Calculated properties

(0001) hexagonal close-packed lanthanum surface, 18.2 Å film by PBE -> surface energy γ 0.71 J m-2